Computed values

With DFT-r2SCAN, we obtain for MnCo$_{4}$Ru$_{2}$B$_{5}$ (P-3m1) a ρ of 7.76 g/cc, a decomposition energy (negative if stable) of 274 meV per atom, a cohesive energy per atom of 5.51 eV per atom and a D(E$_{F}$) of 0.49 per eV per atom.
Calculations on BaGa$_{2}$MoS$_{6}$ (P1) with DFT-r2SCAN yield a ρ of 3.81 g/cc, a decomposition energy (negative if stable) of 49 meV per atom, a cohesive energy per atom of 4.33 eV per atom and a D(E$_{F}$) of 0.12 per eV per atom.
Calculations on ZrRu$_{2}$O$_{6}$ (P2$_{1}$/c) with DFT-r2SCAN yield a ρ of 6.35 g/cc, a decomposition energy (negative if stable) of 84 meV per atom, a cohesive energy per atom of 5.88 eV per atom and a D(E$_{F}$) of 0.21 per eV per atom.
With DFT-r2SCAN, we obtain for hafnium(IV) nitride (Hf$_{3}$N$_{4}$) (Pnma) a ρ of 12.19 g/cc and a cohesive energy per atom of 7.26 eV per atom. When Hf3N4 (cubic (c-Hf3N4), I-43d) is measured, the density is 13.06 g/cm³.